Computed values

tetragonal FePd2Au(102) (space group P4/mmm), slab: large by RPBE (remark: relaxed again to a c axis 9% longer than its try's) → DFT (RPBE) adsorption energy for O* 0.28 eV, *CO adsorption energy ΔE from RPBE -1.03 eV, DFT-RPBE adsorption energy of atomic oxygen minus that of CO 1.311 eV
Pd20Sb7 (space group R-3) by RPBE → DFT (RPBE) adsorption energy for O* 1.65 eV